Computed values

With r2SCAN+rVV10 shifted to the HSE06 gap, we obtain for As₂Cs₂Ni (Cmcm) a n_∞ of 2.66, an ion-clamped dielectric constant of 7.09, a real part of the complex refractive index at 589 nm of 3.70, a birefringence Δn at long wavelengths of 0.258, an optical birefringence at 589 nm of 1.279 and a lowest photon energy with direct absorption coefficient α_dir ≥ 1 μm⁻¹ of 1.78 eV.
With r2SCAN+rVV10 shifted to the HSE06 gap, we obtain for CrSe₄U (P2/m) a n_∞ of 2.98, an ion-clamped dielectric constant of 8.90, a real part of the complex refractive index at 589 nm of 3.63, a birefringence Δn at long wavelengths of 0.535, an optical birefringence at 589 nm of 1.013 and a lowest photon energy with direct absorption coefficient α_dir ≥ 1 μm⁻¹ of 1.81 eV.
Calculations on Br₄Cl₂Rb₂W (C2/m) with r2SCAN+U+rVV10 shifted to the HSE06 gap yield a n_∞ of 2.00, an ion-clamped dielectric constant of 3.99, a real part of the complex refractive index at 589 nm of 2.16, a birefringence Δn at long wavelengths of 0.025, an optical birefringence at 589 nm of 0.102 and a lowest photon energy with direct absorption coefficient α_dir ≥ 1 μm⁻¹ of 1.53 eV.
Calculations on KNa₅Se₃ (Cmcm) with r2SCAN+rVV10 shifted to the HSE06 gap yield a n_∞ of 1.94, an ion-clamped dielectric constant of 3.75, a real part of the complex refractive index at 589 nm of 2.04, a birefringence Δn at long wavelengths of 0.008, an optical birefringence at 589 nm of 0.012 and an Abbe number V_d of 10.
With r2SCAN shifted to the HSE06 gap, we obtain for C₂KO₆Sc (R3̄) a n_∞ of 1.64, an ion-clamped dielectric constant of 2.69, a real part of the complex refractive index at 589 nm of 1.66, a birefringence Δn at long wavelengths of 0.184, an optical birefringence at 589 nm of 0.194 and an Abbe number V_d of 50.
With r2SCAN+rVV10 shifted to the HSE06 gap, we obtain for C24H26Co (P-1) a n_∞ of 1.82, an ion-clamped dielectric constant of 3.30, a real part of the complex refractive index at 589 nm of 1.90, a birefringence Δn at long wavelengths of 0.246, an optical birefringence at 589 nm of 0.323 and a lowest photon energy with direct absorption coefficient α_dir ≥ 1 μm⁻¹ of 2.66 eV.
With r2SCAN shifted to the HSE06 gap, we obtain for FrNaO₄S (P2₁/m) a n_∞ of 1.57, an ion-clamped dielectric constant of 2.46, a real part of the complex refractive index at 589 nm of 1.58, a birefringence Δn at long wavelengths of 0.007, an optical birefringence at 589 nm of 0.007 and an Abbe number V_d of 75.
Calculations on C₁₄H₁₆CdN₁₀O₈ (P1̄) with r2SCAN+rVV10 shifted to the HSE06 gap yield a n_∞ of 1.78, an ion-clamped dielectric constant of 3.18, a real part of the complex refractive index at 589 nm of 1.84, a birefringence Δn at long wavelengths of 0.526, an optical birefringence at 589 nm of 0.613 and an Abbe number V_d of 18.
With r2SCAN shifted to the HSE06 gap, we obtain for Li2SiSe3 (Cmc21) a n_∞ of 2.20, an ion-clamped dielectric constant of 4.86, a real part of the complex refractive index at 589 nm of 2.31, a birefringence Δn at long wavelengths of 0.068, an optical birefringence at 589 nm of 0.096 and an Abbe number V_d of 15.
With r2SCAN+rVV10 shifted to the HSE06 gap, we obtain for C₉H₁₆N₃O₂P (P2₁) a n_∞ of 1.70, an ion-clamped dielectric constant of 2.90, a real part of the complex refractive index at 589 nm of 1.73, a birefringence Δn at long wavelengths of 0.049, an optical birefringence at 589 nm of 0.054 and an Abbe number V_d of 42.
Calculations on As₂Cs₃KRb₂ (P3m1) with r2SCAN+rVV10 shifted to the HSE06 gap yield a n_∞ of 2.65, an ion-clamped dielectric constant of 7.00, a real part of the complex refractive index at 589 nm of 2.42, a birefringence Δn at long wavelengths of 0.081, an optical birefringence at 589 nm of 1.273 and a lowest photon energy with direct absorption coefficient α_dir ≥ 1 μm⁻¹ of 0.84 eV.
With r2SCAN+rVV10 shifted to the HSE06 gap, we obtain for Bi₂K₃PuS₆ (C2/m) a n_∞ of 2.34, an ion-clamped dielectric constant of 5.46, a real part of the complex refractive index at 589 nm of 2.44, a birefringence Δn at long wavelengths of 0.180, an optical birefringence at 589 nm of 0.215 and an Abbe number V_d of 18.